First-principles data

- dissociation step *CH3NH → *CH3 + *NH on the (10-11) facet of Ru: r2SCAN+rVV10//rev-vdW-DF2 (remark: not checked against measurements) Δ_rE for separately adsorbed species -1.17 eV
- the reaction MoO(acac)2* → MoO(acac)* + acac* on Mo(321), acac: acetylacetonate: RPBE//rev-vdW-DF2 (remark: this method puts whole depositions too far uphill) Δ_rE for separately adsorbed species -1.66 eV